[LDA] S₂Se₂TaW in P3m1, Se-site Sb (next to 3 Ta), doped with 25% antimony: electronic DOS in a window of about ±0.4 eV centered on the Fermi energy = 0.307 states/eV per atom
[r2SCAN] C₄Cr₂Nb₅Ti in Pm: electronic DOS in a window of about ±0.4 eV centered on the Fermi energy = 0.540 states/eV per atom
[r2SCAN] NbPbS₂ in P6₃/mmc, S-site I, 1 out of 16: electronic DOS in a window of about ±0.4 eV centered on the Fermi energy = 0.272 states/eV per atom
[LDA] hcp La: electronic DOS in a window of about ±0.4 eV centered on the Fermi energy = 1.885 states/eV per atom
[PBE+D3(BJ)] Pt₄SSe₄Te₃ in P3m1, neutral O interstitial, 36-site supercell: electronic DOS in a window of about ±0.4 eV centered on the Fermi energy = 0.309 states/eV per atom
[GFN1-xTB (tight binding)] C₅GeSi₆ in Cm, C-site As (site 3 of 5), 1 out of 15: electronic DOS in a window of about ±0.4 eV centered on the Fermi energy = 0.143 states/eV per atom
[r²SCAN+D3(BJ)] Mo₂ReS₈Ta in Pmm2, S-site N (next to 1 Mo and 2 Ta), 1 out of 16: electronic DOS in a window of about ±0.4 eV centered on the Fermi energy = 0.356 states/eV per atom
[LDA] AsGaInSb in R3m, neutral vacant Ga site, 28-site supercell: electronic DOS in a window of about ±0.4 eV centered on the Fermi energy = 0.310 states/eV per atom
[LDA] ZrTaC2 in R-3m, neutral Ta vacancy, 28-atom cell: electronic DOS in a window of about ±0.4 eV centered on the Fermi energy = 0.260 states/eV per atom
[r2SCAN] B₂C₃Th₃ in P2/m, B-site S, 1 out of 8: electronic DOS in a window of about ±0.4 eV centered on the Fermi energy = 0.288 states/eV per atom
[r2SCAN] C₅Hf₈ in R3̄m, neutral vacant C site (site 1 of 3), 26-site supercell: electronic DOS in a window of about ±0.4 eV centered on the Fermi energy = 0.454 states/eV per atom
[PBE] Heusler MnNi₂Sb in Fm3̄m, Ni-site Li, doped with 12.5% lithium: electronic DOS in a window of about ±0.4 eV centered on the Fermi energy = 0.531 states/eV per atom, near-EF spin polarization = -8.30 %, total magnetic moment per cell = 16.3 μ_B, largest single-site spin moment (m_max) = 3.637 μ_B
[PBE+D3(BJ)] Ag₃Cd₂Li in P3̄m1: electronic DOS in a window of about ±0.4 eV centered on the Fermi energy = 0.282 states/eV per atom
[r2SCAN] C₄Si₃Ta in P3m1: electronic DOS in a window of about ±0.4 eV centered on the Fermi energy = 0.243 states/eV per atom
[PBE] P₂Zr in Pnma, Zr-site Nb, 1 out of 8: electronic DOS in a window of about ±0.4 eV centered on the Fermi energy = 0.237 states/eV per atom
[PBE] TiVO4 in P-421m: electronic DOS in a window of about ±0.4 eV centered on the Fermi energy = 0.376 states/eV per atom, near-EF spin polarization = 92.32 %, largest single-site spin moment (m_max) = 1.067 μ_B
[AM05] cubic NZr, neutral vacant Zr site, 32-site supercell: electronic DOS in a window of about ±0.4 eV centered on the Fermi energy = 0.326 states/eV per atom
[LDA] HfTaCr4N6 in P3m1, Ru substituting for Cr (site 2 of 4), 25% Ru (remark: not the ground state): electronic DOS in a window of about ±0.4 eV centered on the Fermi energy = 0.793 states/eV per atom, near-EF spin polarization = 9.37 %, total magnetic moment per cell = 1.639 μ_B, largest single-site spin moment (m_max) = 1.688 μ_B
[PBEsol] spinel AgIn₅S₈: electronic DOS in a window of about ±0.4 eV centered on the Fermi energy = 0.035 states/eV per atom
[LAK] PTi₂ in P31m, P-site Se (site 2 of 2), 1 out of 9 (remark: doubtful): electronic DOS in a window of about ±0.4 eV centered on the Fermi energy = 0.731 states/eV per atom
[PBE] Au₃GaIn₂Sb₂ in Pmm2: electronic DOS in a window of about ±0.4 eV centered on the Fermi energy = 0.398 states/eV per atom, mixing energy relative to Au₃In₃Sb₂ and Au₃Ga₃Sb₂ in the Pmm2 structure = 6.492 meV/atom
[PBE] Mo3Ir in Pm-3n: electronic DOS in a window of about ±0.4 eV centered on the Fermi energy = 1.119 states/eV per atom
[PBE+D3] CGeSi₂ in R3m: electronic DOS in a window of about ±0.4 eV centered on the Fermi energy = 0.177 states/eV per atom
[PBEsol] CHfN₂Ti₂ in P3̄m1, Hf-site W, 1 out of 4: electronic DOS in a window of about ±0.4 eV centered on the Fermi energy = 0.323 states/eV per atom
[PBE] Mn2PtNi9 in P4/mmm: electronic DOS in a window of about ±0.4 eV centered on the Fermi energy = 1.217 states/eV per atom, near-EF spin polarization = -26.19 %, largest single-site spin moment (m_max) = 3.356 μ_B
[PBE] WCoB in Pnma: electronic DOS in a window of about ±0.4 eV centered on the Fermi energy = 0.429 states/eV per atom
[revTPSS] PtSi₄Ti₂Zr in Pm, Si-site Al (site 1 of 4), 1 out of 16: electronic DOS in a window of about ±0.4 eV centered on the Fermi energy = 0.578 states/eV per atom
[SCAN] WMo3S8 in Pm: electronic DOS in a window of about ±0.4 eV centered on the Fermi energy = 0.283 states/eV per atom
[optB88-vdW] AuCoZr₄ in I422, neutral Co-on-Au antisite defect, 24-site supercell: electronic DOS in a window of about ±0.4 eV centered on the Fermi energy = 1.321 states/eV per atom
[r2SCAN] CaIn₂Si₂ in P4mm, In-site Mg, doped with 25% magnesium (remark: doubtful): electronic DOS in a window of about ±0.4 eV centered on the Fermi energy = 0.277 states/eV per atom
[PBE] B₂CoNi in Amm2, Co-site Au, doped with 25% gold: electronic DOS in a window of about ±0.4 eV centered on the Fermi energy = 0.401 states/eV per atom
[PBE] IrPt₇ in Cmmm: electronic DOS in a window of about ±0.4 eV centered on the Fermi energy = 1.458 states/eV per atom